| crystal | symmetry | system | method | remark | critical engineering strain εc at peak tensile stress [%] |
|---|---|---|---|---|---|
| Pt2Si | I4/mmm | in tension along [100], other stresses relaxed | r²SCAN | not checked against measurements; the crystal gives way abruptly | 9.7 |